Calculated properties

## Rb2TiBr5Cl [I4mm]
DFT-HSE06 results
computed band gap: 2.58 eV

## TiPd5Sn [P4/mmm]
DFT-r2SCAN results
avg. Bader vol. (Ti): 9.6 Å3
avg. Bader vol. (Pd): 17.7 Å3
avg. Bader vol. (Sn): 18.3 Å3

## SrCaCdAs2 [Cmc21]
r2SCAN+rVV10 results
c-axis hole effective mass: 0.32 m₀
hole effective mass along the a axis: 0.47 m₀
b-axis hole effective mass: 0.71 m₀

## Sr(AsF6)(BF4) [Pnma]
DFT-r2SCAN results
volume per atom: 13.6 Å³/atom

## Zr4Ir7Ga6 [Im-3m]
DFT-r2SCAN results
real part of the dielectric function at 633 nm: 19
imaginary part of the dielectric constant at a wavelength of 633 nm: 30

## SrZnSi [P6_3/mmc]
DFT-r2SCAN results
unscreened plasma energy of the conduction electrons: 2.39 eV
lowest bare plasma energy over all polarisations: 1.55 eV
energy of the lowest plasmon mode: 12.04 eV
solar absorptance α_s (opaque): 58 %
fraction of daylight transmitted by a 10-nm-thick film: 30 %
hyperbolic bandwidth: 0.00 eV

## Rb2LiCrCl6 [P-3m1]
r2SCAN+U+rVV10 results
largest local spin moment inside an integration sphere: 2.73 μ_B

## Pt3Au2Ga2 [R-3m]
DFT-r2SCAN results
Fermi-level DOS including spin-orbit effects: 0.43 per eV per atom

## NaNpO(PO4) [C2/c]
r2SCAN+U results
total magnetic moment per atom: 0.38 μB/atom

## Sr2PdTeO6 [C2/m]
DFT-r2SCAN results
splitting of the top two valence bands: 0.34 eV

## SrAu6Ga2 [C2/m]
DFT-r2SCAN results
unscreened plasma energy of the conduction electrons: 5.40 eV
lowest bare plasma energy over all polarisations: 4.88 eV
quasi-static Q_LSPR (−ε_1/ε_2) at 633 nm: 0.80
solar absorptance α_s (opaque): 30 %
fraction of daylight transmitted by a 10-nm-thick film: 31 %
hyperbolic bandwidth: 0.00 eV

## K2UI2Br4 [C2/m]
r2SCAN+U results
mean net atomic charge of K from Bader analysis: 0.88 e
mean net atomic charge of U from Bader analysis: 2.18 e
mean net atomic charge of I from Bader analysis: -0.63 e
mean net atomic charge of Br from Bader analysis: -0.67 e